Simulation summary

[HSE06 on r2SCAN geometries] amorphous Ga-Zn oxide (Ga:Zn = 2:1), Ga atom (with a share of the trapped electrons; neighbours O at 1.85, 2.00 and 2.00 Å; nearest metal Ga at 2.47 Å; 1.76 Å from the defect) at an O vacancy with one H 3.5 Å away (charge -1; as H on metal; the missing O was bonded to 2 Ga and 1 Zn; the metals nearest to the vacant site are Ga at 1.3 Å, Ga at 1.8 Å, Zn at 2.1 Å, Ga at 3.2 Å and Ga at 3.5 Å) (remark: such values missed their lab check; a learned potential made the glass; metals trap two of the electrons; the sign means little, as η is near 1): C_Q (e²qQ/h) of ⁷¹Ga = -26.6 MHz, asymmetry ηQ of the quadrupole coupling tensor = 0.94
[r²SCAN] ordered Hf0.5Zr0.5O2 [Pc], substitutional rhodium on the hafnium site, net spin moment: 0 μB for charge -3, 1 μB for charge -4, metastable defect configuration for charge -3 (remark: it has rearranged away from the named sites; one charge is never the lowest (negative U); this method missed its lab check): trap level Et − Ev (4-/3-) = 3.81 eV, trap depth Ec − Et (4-/3-) = 0.65 eV
[DD-r2SCAN] monoclinic hafnia [P2_1/c], tungsten at an interstitial site, spin-polarized, total moment 1 μB at charge state -3 and 0 μB at charge state -4 (remark: one charge is never the lowest (negative U)): total mass-weighted distortion ΔQ (-3/-4) = 7.32 amu^½ Å, largest single-atom relaxation between charge states -3 and -4 = 0.39 angstrom
[GGA-PBEsol] adsorbate-free Ru(0001), band of the Ti-Cl stretch of Cl bonded to Ti (one mode per cell) at the reacting site before the step TiCl3* → TiCl2* + Cl* (earlier: TiCl4 dissociates at its bond to Cl), lateral cell size 1.0 nm²: average interatomic distance in the bonds that stretch = 2.199 angstrom
[RPBE//rev-vdW-DF2] Ir(EtCp)(chd) adsorbed on Ir(211) precovered with 7.7 O per nm², 1.82 nm² cell, chd: 1,3-cyclohexadiene (remark: the same calculation in rev-vdW-DF2 missed its lab check on clean surfaces; an adsorbate's ring lies on the surface, and has nearly left its metal): adsorption energy, with more negative values meaning stronger binding = 2.32 eV, change in adsorption energy relative to the clean surface (positive = weaker binding) = 4.23 eV
[r2SCAN ΔSCF on r2SCAN+rVV10 geometries] hydroxylated α-Al2O3(0001), with 15.3 bridging OH per nm², Ta atom (in Cl3Ta; bonded to 3 Cl, and to 3 O of the surface) of the adsorbed product of the step O-H* + O-TaCl4* → (O)2TaCl3* + HCl (earlier: TaCl5 binds at O-H and loses Cl as HCl), coverage 0.73 per nm² (remark: its lab check passed, but had no case like this; its calibration, in a metal, may not carry over; the product may have lower forms; less sure for a transition metal in a compound): Ta 4f7/2 binding energy (referenced to the vacuum level of the adsorbate-free surface, calibrated to one measured line) = 30.62 eV
[TASK on r2SCAN geometries] Zn2SnO4 (P4122) with Hf at 3.12% of the Zn positions and a dopant density of 7.7×10^20 cm^-3, neutral dopant in a periodic supercell, site coordinated by 6 O, undoped r2SCAN lattice parameters, without SOC (remark: not checked against measurements): Fermi level relative to the conduction band minimum = 1.276 eV
[r2SCAN+rVV10 with PBEsol's Born charges and ε∞] perovskite (BaTiO3)_8 containing 4 substitutional Pb at Ba positions, single quasirandom supercell, lattice fixed at its zero-stress parameters, P42mc phase, a ≤ b ≤ c in pseudocubic notation, single-domain state at 0 K (remark: this method missed its lab check; the cell is polar, so this may be a frozen ferroelectric's response): Tr(ε_static)/3 = 122, static εr (E ∥ a) = 169, εb(0) = 169, static dielectric constant along c = 26.8